DFT results

r2SCAN meta-GGA predicts that CaZn4Se5 [I-4m2] has a static relative permittivity of 9.5. DFT (PBEsol) gives RbK2ScCl6 [R-3] a static relative permittivity of 6.1.